* NaZn2GaO4 (space group I-42m, no. 121), +2% biaxial strain in the (110) plane, other dimensions held: r²SCAN (remark: without LO-TO splitting) maximum zone-center phonon frequency (no LO-TO splitting) 629 1/cm